DFT results

[DFT (r2SCAN)] KH in Fm-3m: rms displacement along one axis at 298 K (K) = 0.159 Å, rms displacement along one axis at 298 K (H) = 0.202 Å
[DFT (r2SCAN)] In₆AsO₁₂ in #148: vibrational free energy (50 K) = 60 meV/atom, vibrational free energy (100 K) = 58 meV/atom, vibrational free energy (200 K) = 48 meV/atom, vibrational free energy (298 K) = 29 meV/atom, vibrational free energy (600 K) = -65 meV/atom, vibrational free energy (1000 K) = -245 meV/atom